Calculated properties

ZrSrO3 (space group Pnma) was studied in G₀W₀@r2SCAN, where its calculated band gap by G0W0 equals 5.90 eV.